First-principles data

formula, symmetry, case, method, result
VWS₃Se, P3m1, at the lattice parameters of WMoS₃Se, LDA, mean density of states in a window of roughly ±0.4 eV centred on E_F 0.344 states/eV per atom; spin polarization near E_F -9.96 %; largest on-site spin moment 0.601 Bohr magnetons
AlIn₄Y₃N₈, C222, +3% axial strain in the [100] direction, PBEsol, E_strained − E_unstrained 7.630 meV/atom; uniaxial stress σ (positive in tension) 6.315 GPa
NbTa₂Ti₃C₆, P3m1, -, PBEsol, atomic volume 10 A^3/atom
TiYSO₆, P312, -, PBE, mean density of states in a window of roughly ±0.2 eV centred on E_F 0.496 states/eV per atom
ordered Zr₀.₂₅Hf₀.₇₅Si, Cmc2₁, "Cmc21 ordering, 40% unlike pairs", r²SCAN, mean density of states in a window of roughly ±0.4 eV centred on E_F 0.254 states/eV per atom
paraelectric lithium niobate, -, "+1.5% (0001) biaxial strain, out-of-plane dimension fixed", SevenNet-0 (machine-learned potential), "E_strained − E_unstrained 4.453 meV/atom; average in-plane normal stress (+ tensile, − compressive) 4.099 GPa"
ordered Ge₀.₅Si₂.₅N₄, Pm, -, LDA, average electron effective mass 0.51 mₑ
WSSe, R3m, -, PBE+D3(BJ), formation energy per atom -0.8 eV/atom
ordered Hf₀.₂₅Ti₀.₇₅Si, Pmmm, -, r²SCAN, mean density of states in a window of roughly ±0.2 eV centred on E_F 0.487 states/eV per atom
NbLaBa₂O₆, C2/m, "-3% (100) biaxial strain, out-of-plane dimension fixed", PBEsol, "average in-plane normal stress (+ tensile, − compressive) -11.58 GPa"
VHfN₂, P4/mmm, -, SevenNet-0 (machine-learned potential), formation energy per atom -1.3 eV/atom
SbFeSe3, R3c, -, PBEsol, density 6.227 g/cm^3; mean NN distance 2.482 angstrom; a 6.733 angstrom; c 16.89 angstrom; mean bond length between the Se site and its 3 nearest neighbours 2.592 angstrom